SnWO5 (Amm2), on the lattice of VWO5 / PBEsol / average DOS within approximately ±0.2 eV of the Fermi level: 0.085 states/eV per atom
NbZrLaKO6 (F-43m), at 2.5 gigapascals / PBEsol / a-axis length: 8.074 Å / D_calc: 5.782 g/cm³ / nearest-neighbor distance averaged over all atoms: 2.163 Å